First-principles data

Compound; Space group; System; experiment; Functional; Result
FeB-type ZrSi; -; -; band gap 0 eV (B27, metallic, no gap); r2SCAN meta-GGA; computed electronic band gap 0.0 eV
Li2NiRhO4; #10; -; -; r2SCAN meta-GGA; enthalpy of formation -1.5 eV atom⁻¹
BiCdO2I; #38; -; -; r2SCAN+rVV10; "density 7.43 g/cc; energy relative to the most stable decomposition products 10 meV/atom; cohesive energy of the solid 3.39 eV atom⁻¹"
PdSb2; #58; -; -; the RPA on formation and cohesion (on PBEsol's orbitals); "ΔE_f^RPA -0.37 eV atom⁻¹; RPA cohesive energy 3.34 eV atom⁻¹"
PaB2; #191; treated as non-magnetic; -; r2SCAN meta-GGA; enthalpy of formation -0.7 eV atom⁻¹
TlPbF3; #62; -; -; r2SCAN+rVV10; K_0 31 GPa
CsNaTe; #129; -; -; HSE06 under pressure (with r2SCAN's cells and pressures); "volume deformation potential a_V of the HSE06 gap -3.09 eV; HSE06 volume deformation potential of the minimum direct band gap -3.49 eV"
SmRu2; #166; -; -; DFT (PBE); "density 10.61 g/cc; energy relative to the most stable decomposition products 6 meV/atom; DOS at E_F 1.08 per eV per atom"